DFT results

When an N atom (in C12H33N4Ti; bonded to 2 C and Ti; N-C 1.45 to 1.46 Å, N-Ti 1.98 Å) of reacted Ti(NEtMe)4 (turned into C12H33N4Ti (with H from the slab, on O)) on hydroxylated α-cristobalite SiO₂(101) (single silanols, 4.9 OH/nm²) (adsorbed at a surface density of 0.61 × 10¹⁴ per cm²) is calculated with r2SCAN+rVV10 (remark: other products may be lower), the z coordinate relative to the highest non-hydrogen atom of the slab without adsorbate is 3.8 Å. When a Cl atom (bonded to Si of the surface; Cl-surface Si 2.08 Å) of reacted Cl2 (split into 2 × Cl (on Si)) on Cl-terminated Si(100)-(2×1) (one Cl per dimer atom) (adsorbed at a surface density of 0.85 × 10¹⁴ per cm²) is calculated with r2SCAN+rVV10 (remark: other products may be lower), the z coordinate relative to the highest non-hydrogen atom of the slab without adsorbate is 0.2 Å. When a C atom (bonded to N and 3 C; C-N 1.50 Å, C-C 1.52 to 1.53 Å) of intact adsorbed W(NtBu)2(NMe2)2 on clean α-Al₂O₃(0001) (adsorbed at a surface density of 0.73 × 10¹⁴ per cm²) is calculated with r2SCAN+rVV10, the z coordinate relative to the highest non-hydrogen atom of the slab without adsorbate is 3.3 Å. When a Cl atom (bonded to Mo, and to Ti of the surface; Cl-Mo 2.37 Å, Cl-surface Ti 2.55 Å) of intact adsorbed MoOCl4 on TiN(111), with a full layer of O in the places of the next N, and H on one O in three (coverage 1.08 per nm²) is calculated with r2SCAN+rVV10 (remark: an idealized termination; a bond of the surface opens), the z coordinate relative to the highest non-hydrogen atom of the slab without adsorbate is 2.6 Å.